Calculated properties

ωB97M-V/C-PCM//B3LYP-D4 run on the aqueous cleavage of the Si-Ge bond of SiH(OH)2-GeH3 (a cluster model of SiGe) by OH⁻ with N(CH3)4⁺, 3 further explicit waters, etchant at 1 mol/L, its parts already together, associative path (remark: this method missed its lab check) finished: Gibbs energy of the reactant complex relative to the separated reactants (25 °C) = -19.2 kJ/mol, Gibbs energy of the first transition state relative to the separated reactants (Si-O forms and 2 H transfers, 25 °C) = 18.7 kJ/mol, Gibbs energy of the first intermediate relative to the separated reactants (adduct, 25 °C) = -17.1 kJ/mol, Gibbs energy of the second intermediate relative to the separated reactants (with the bond broken and a new group on the center, 25 °C) = -68.3 kJ/mol, Gibbs energy of the third transition state relative to the separated reactants (H transfer, 25 °C) = -52.7 kJ/mol, Gibbs energy of the product complex relative to the separated reactants (25 °C) = -108.6 kJ/mol
LAK on r2SCAN geometries run on a-InGaZnO (In:Ga:Zn = 1:3:6), Ga atom (bonded to 4 O; 2.50 Å from the defect) at an O vacancy holding two H (charge 0; as two H on metals; the missing O was bonded to 2 Ga and 1 Zn; nearest metals Ga at 1.8 Å, Ga at 1.9 Å, Zn at 2.5 Å, Ga at 2.6 Å and Zn at 3.2 Å) (remark: such values missed their lab check; a learned potential made the glass) finished: quadrupole coupling C_Q of ⁷¹Ga = 18.8 MHz
ωB97M-V//ωB97X-D3(BJ) run on entrance-channel complex of the gas-phase GeH(CH₃)₃ + Al(CH₃)₃ → Ge(CH₃)₄ + AlH(CH₃)₂ exchange reaction, singlet (remark: not checked against measurements) finished: enthalpy at 298 K relative to the separated reactants = -28.0 kJ/mol
r2SCAN+rVV10 run on Ge(100)-(2×1):H,SH in which every dimer carries one SH and one H and every SH sits on the same side of the row, etch step (*Ge)2(*GeH)Ge(SH) + HF(g) → (*Ge)2GeF(SH) + *GeH2 (HF breaking the Ge-Ge dimer bond), at a site where one Ge atom starts bonded to S at 2.26, Ge at 2.45, Ge at 2.46, Ge at 2.50 Å, 1.28 nm² cell (remark: not checked against measurements) finished: adsorption energy before reaction (negative if bound) = -0.50 eV, reaction energy (from the separated reactants to the product) = -0.42 eV
HSE06 run on alpha-beryllium oxide, vacant O site, net spin 0 μB at charge 0 and 1 μB at charge -1 (remark: one charge is never the lowest (negative U); the carrier changes its orbital on the way; from an extrapolated curve; such barriers missed their lab check, and real ones can be far lower) finished: classical capture barrier from the configuration-coordinate curves (electron capture at charge 0) = 0.04 eV
rev-vdW-DF2 run on pristine Cu(111), band of the symmetric Cu-O stretch of O bonded to three Cu (mixed with the antisymmetric Ru-O stretch of O bonded to three Cu and Ru; one mode per cell) at the reacting site after the step RuO4 → RuO3* + O*, 0.9 nm² cell (remark: the product may have lower forms) finished: mean length of the stretching bonds = 1.882 Å
PBEsol ΔSCF on HSE06 geometries run on nitrided SiO₂ layer on (112̄0)-oriented 4H-SiC, Si atom (bonded to 1 H at 1.74 Å and 4 C at 1.89 to 1.97 Å; bonded to the added H; 3.7 Å into the 4H-SiC from the interface) at interstitial H (charge -1; 3.7 Å into the 4H-SiC from the interface) in a stack (remark: atoms' shifts narrowly missed their lab check; one small model of the interface; the frozen core made Si's shifts 12% too large in test molecules) finished: core-level Si 2p binding-energy shift (relative to the mean line inside the 4H-SiC without the defect) = -0.46 eV, initial-state part of the Si 2p shift (relative to the mean line inside the 4H-SiC without the defect) = -0.40 eV, final-state (screening) part of the Si 2p shift (relative to the mean line inside the 4H-SiC without the defect) = -0.06 eV
r²SCAN run on amorphous In-Ga-Zn oxide (In:Ga:Zn = 10:1:1), In atom (bonded to 6 O; 3.62 Å from the defect) at interstitial H (charge +1; as a hydroxyl; nearest metals Zn at 2.5 Å, In at 2.8 Å, In at 2.9 Å, In at 3.0 Å and In at 3.0 Å) (remark: not checked against measurements; a learned potential made the glass; the structure isn't a minimum in HSE06; includes a lasting rearrangement of the glass; without the cell's charged background, about 0.2 eV higher per unit of positive charge; with the core hole its sign may differ) finished: initial-state In 1s binding-energy shift (relative to its element's mean in the defect-free film) = -0.14 eV, initial-state In 1s binding-energy shift (relative to the same atom without the defect) = 0.08 eV
HSE06 run on O-site F dopant in amorphous InGaZnO (In/Ga/Zn = 2/1/3), at an O site originally bonded to In at 2.10 Å, In at 2.10 Å, Zn at 2.17 Å, In at 2.26 Å (remark: a learned potential made the glass; not checked against measurements; one site in one model) finished: Fermi level, counted upwards from the conduction band minimum, at which the ion takes two electrons and parts into a neutral O vacancy and a distant ion (charge +1) = 1.11 eV
HSE06 run on 2H-molybdenum ditelluride [P6₃/mmc], Li in an interstitial position (remark: a lower state may be missing; a less sure level; this method missed its lab check) finished: transition level above valence band (+1/0) = 0.98 eV, transition level below conduction band (+1/0) = 0.23 eV
detailed balance with unit sticking on r2SCAN+rVV10//rev-vdW-DF2 run on CH₃CCH on η2-CuAl(001) with mixed Al/Cu termination (cell axes ordered b < c < a) (remark: the same calculation in rev-vdW-DF2 missed its lab check on binding energies) finished: log10 of the desorption rate constant in s⁻¹ (200 °C) = -3.0, log10 of the desorption rate constant in s⁻¹ (300 °C) = 0.5, log10 of the desorption rate constant in s⁻¹ (400 °C) = 2.9
rev-vdW-DF2 run on Ta(NH3)Cp2 adsorbed on N-terminated ε-TaN(10-11) finished: shortest bond from adsorbate Ta to surface N = 2.04 Å, shortest bond from adsorbate Ta to surface Ta = 2.94 Å, shortest bond from adsorbate C to surface Ta = 2.32 Å, shortest bond from adsorbate H to surface Ta = 2.16 Å, longest Ta-C bond length within the adsorbate = 2.51 Å, longest C-C bond length within the adsorbate = 1.54 Å
HSE06 ΔSCF on r2SCAN+rVV10 geometries run on hydroxyl-covered β-Ga₂O₃(010) slab with 5.8 terminal and 5.8 bridging OH per nm² of surface, N atom (in C4H13N2OSn; bonded to 2 C and Sn, and to Ga of the surface) of the adsorbed product of the step O-Sn(NMe2)3* + H2O → O-Sn(NMe2)2(OH)* + HNMe2 (earlier: Sn(NMe2)4 binds at O-H and loses NMe2 as HNMe2), coverage 0.73 per nm² (remark: not checked against measurements; the product may have lower forms) finished: core-level N 1s binding-energy shift (relative to N bonded to 2 C and Sn in gaseous Sn(NMe2)4) = 0.47 eV
ωB97M-V//ωB97X-D3(BJ) run on the gas-phase dissociative ionization e⁻ + SeMe(NHtBu) → SeMe + NHtBu⁺ (rearranged) + 2 e⁻ (remark: not checked against measurements) finished: thermochemical threshold energy at 0 K = 7.17 eV
PBEsol ΔSCF on HSE06 geometries run on a-HfO₂-coated a-InGaZn₄O₇, O atom (bonded to 3 Zn at 1.94 to 2.08 Å and 1 In at 2.21 Å; 4.9 Å from the defect's centre; 3.3 Å into the amorphous InGaZn4O7 from the interface) at an O vacancy with added N (charge +2; spin moment 1 μB; 0.6 Å into the amorphous HfO2 from the interface) in a stack (remark: atoms' shifts narrowly missed their lab check; one small model of the interface; the mean of any spin-split line; includes a wider rearrangement of the stack) finished: core-level O 1s binding-energy shift (relative to the same atom without the defect) = 0.49 eV
binary-encounter-Bethe (BEB) theory on G0W0 levels//ωB97X-D3(BJ) run on gaseous InBr3(NHMe2), name: tribromo(dimethylamine)indium (remark: not checked against measurements) finished: electron energy at the peak of the ionization cross section = 67 eV
PBEsol ΔSCF on r2SCAN+rVV10 geometries run on α-cristobalite SiO₂ (101) with silanol number α_OH = 4.9 nm⁻² (single silanols), N atom (in C8H24N4Ta; bonded to 2 C and Ta; accepting an H bond from O; one of 4 alike) of the adsorbed product of the step O-H* + Ta(NMe2)5 → O-Ta(NMe2)4* + HNMe2, coverage 0.61 per nm² (remark: not checked against measurements; the product may have lower forms) finished: core-level N 1s binding-energy shift (relative to N bonded to 2 C and Ta in gaseous Ta(NMe2)5, a mean over 5 such atoms) = 0.64 eV
rev-vdW-DF2 run on splitting of adsorbed CO into adsorbed carbon and adsorbed O on Al-terminated Ni₂Al₃(101̄1) finished: C-O distance in the transition state (breaking bond) = 2.07 Å, magnitude of the transition state's imaginary frequency (rigid slab) = 259 cm-1, net Bader charge on the adsorbate in the transition state = -3.57 e, zero-point correction to the forward barrier = -0.03 eV
r2SCAN+rVV10 run on In_5 on bare Si(100)-p(2×2) featuring buckled surface dimers, no passivation, unreacted with the surface (remark: this method missed its lab check; the flat form isn't level) finished: energy of the heaped or upright form less the flat-lying form = 0.16 eV
rev-vdW-DF2 run on reaction NH* + O* → OH* + N* on Si/Ti-terminated C54-TiSi2(131) (axes a < b < c) (remark: not checked against measurements) finished: reaction energy (each species adsorbed separately) = 0.87 eV
r²SCAN run on chlorine incorporated in place of oxygen in an amorphous Ga-Zn-O network (Ga-to-Zn ratio of 5 to 1), at an O site originally bonded to Ga at 1.83 Å, Ga at 1.84 Å, Ga at 1.92 Å (remark: a learned potential made the glass; not checked against measurements; one site in one model) finished: Fermi level, counted upwards from the conduction band minimum, at which the ion takes two electrons and parts into a neutral O vacancy and a distant ion (charge +1) = -0.42 eV
HSE06 on r2SCAN geometries run on amorphous In-Ga oxide (In:Ga = 3:1), O atom (bonded to 3 In and 1 Ga at 1.94 to 2.38 Å), defect-free, quenched sample 5 (remark: such values missed their lab check; a learned potential made the glass) finished: quadrupole coupling C_Q of ¹⁷O = -2.07 MHz
DD-RSH-CAM run on Al₃InAs₄ [P4̄3m], Nb at the Al position, an ordered alloy finished: distance from the Nb atom to its nearest neighbour, As (charge +2) = 2.47 Å, displacement of the Nb atom from the lattice site (charge +2) = 0.03 Å, distance from the Nb atom to its nearest neighbour, As (charge +1) = 2.51 Å, displacement of the Nb atom from the lattice site (charge +1) = 0.02 Å, distance from the Nb atom to its nearest neighbour, As (charge 0) = 2.55 Å, displacement of the Nb atom from the lattice site (charge 0) = 0.01 Å
CCSD(T)//ωB97X-D3(BJ) run on gas-phase dissociative ionization e⁻ + Ni(MeCp)(OH) → Ni(MeCp)⁺ + OH + 2 e⁻ (remark: not checked against measurements; a ground state's spin is unsure) finished: thermochemical threshold energy at 0 K = 10.90 eV